First-principles data

r²SCAN run on rhombohedral Y₃PdAg in No. 146 finished: max. atomic moment = 0.06 μ_B, μ_0M_s = 0.02 T, Fermi-level spin polarization magnitude = 1 %